Simulation summary

formula  case  theory  remark  C_Q(¹⁷O) [MHz]  asymmetry parameter of the nuclear quadrupole interaction
amorphous InGaZnO4 of low density (5.24 g/cm³)  O atom (bonded to 2 In and 2 Zn at 1.88 to 2.27 Å), defect-free, quenched sample 5  DFT-r2SCAN  such values missed their lab check; a learned potential made the glass  -0.72  0.88